Simulation summary

Crystal; Space group; Theory; Result
CsCl-type TiRe; -; DFT-PBEsol; "electron-phonon-coupling-weighted log-average phonon energy 19.7 meV; electron–phonon coupling constant times mean square phonon energy 176 meV²"
PdPt7; Fm-3m; DFT-PBEsol; "electron-phonon-coupling-weighted log-average phonon energy 11.3 meV; clean-limit London penetration depth 30 nm; coherence length ξ of the defect-free superconductor 637 nm; electron–phonon coupling constant times mean square phonon energy 83 meV²"
LiZrSiAs; P4/nmm; DFT-PBEsol; "electron-phonon-coupling-weighted log-average phonon energy 26.5 meV; electron–phonon coupling constant times mean square phonon energy 183 meV²"
LiZnSi; F-43m; DFT-PBEsol; "electron-phonon-coupling-weighted log-average phonon energy 18.7 meV; clean-limit London penetration depth 35 nm; coherence length ξ of the defect-free superconductor 809 nm; relative spread of the superconducting gap Δ_k across the Fermi surface 18 %; electron–phonon coupling constant times mean square phonon energy 324 meV²"
Nb2Cd; Fmmm; DFT-PBEsol; "electron-phonon-coupling-weighted log-average phonon energy 16.4 meV; clean-limit London penetration depth 44 nm; coherence length ξ of the defect-free superconductor 119 nm; relative spread of the superconducting gap Δ_k across the Fermi surface 64 %; electron–phonon coupling constant times mean square phonon energy 217 meV²; J_d (clean limit) 44 MA/cm²"
LiPdH; P4/mmm; DFT-PBEsol; "electron-phonon-coupling-weighted log-average phonon energy 40.2 meV; electron–phonon coupling constant times mean square phonon energy 1111 meV²"
CuS2; Pa-3; DFT-PBEsol; "electron-phonon-coupling-weighted log-average phonon energy 19.1 meV; clean-limit London penetration depth 55 nm; coherence length ξ of the defect-free superconductor 310 nm; relative spread of the superconducting gap Δ_k across the Fermi surface 28 %; electron–phonon coupling constant times mean square phonon energy 293 meV²"
Nb4C3H; Pm-3m; DFT-PBEsol; "electron-phonon-coupling-weighted log-average phonon energy 30.2 meV; clean-limit London penetration depth 57 nm; coherence length ξ of the defect-free superconductor 87 nm; relative spread of the superconducting gap Δ_k across the Fermi surface 49 %; electron–phonon coupling constant times mean square phonon energy 1122 meV²"
ScAl7; Fm-3m; DFT-PBEsol; "electron-phonon-coupling-weighted log-average phonon energy 22.6 meV; clean-limit London penetration depth 34 nm; coherence length ξ of the defect-free superconductor 274 nm; relative spread of the superconducting gap Δ_k across the Fermi surface 32 %; electron–phonon coupling constant times mean square phonon energy 382 meV²"
LiCo2Se4; P-3m1; DFT-PBEsol; "electron-phonon-coupling-weighted log-average phonon energy 17.1 meV; electron–phonon coupling constant times mean square phonon energy 128 meV²"
Zr4RhAs; I422; DFT-PBEsol; "electron-phonon-coupling-weighted log-average phonon energy 13.9 meV; clean-limit London penetration depth 87 nm; coherence length ξ of the defect-free superconductor 175 nm; relative spread of the superconducting gap Δ_k across the Fermi surface 32 %; electron–phonon coupling constant times mean square phonon energy 133 meV²"
Ba2Al2GeSi; P-6m2; DFT-PBEsol; "electron-phonon-coupling-weighted log-average phonon energy 7.0 meV; clean-limit London penetration depth 87 nm; coherence length ξ of the defect-free superconductor 36 nm; relative spread of the superconducting gap Δ_k across the Fermi surface 32 %; electron–phonon coupling constant times mean square phonon energy 163 meV²"
CuTe; P-3m1; DFT-PBEsol; "electron-phonon-coupling-weighted log-average phonon energy 8.1 meV; clean-limit London penetration depth 49 nm; coherence length ξ of the defect-free superconductor 1675 nm; electron–phonon coupling constant times mean square phonon energy 59 meV²"
Li2CuAl; R-3m; DFT-PBEsol; "electron-phonon-coupling-weighted log-average phonon energy 22.4 meV; electron–phonon coupling constant times mean square phonon energy 300 meV²"
Mo2TcB2; P4/mbm; DFT-PBEsol; "electron-phonon-coupling-weighted log-average phonon energy 22.3 meV; clean-limit London penetration depth 48 nm; coherence length ξ of the defect-free superconductor 21 nm; relative spread of the superconducting gap Δ_k across the Fermi surface 17 %; electron–phonon coupling constant times mean square phonon energy 837 meV²"
LiTc2Rh3; P-6m2; DFT-PBEsol; "electron-phonon-coupling-weighted log-average phonon energy 19.7 meV; clean-limit London penetration depth 40 nm; coherence length ξ of the defect-free superconductor 110 nm; relative spread of the superconducting gap Δ_k across the Fermi surface 79 %; electron–phonon coupling constant times mean square phonon energy 291 meV²; J_d (clean limit) 57 MA/cm²"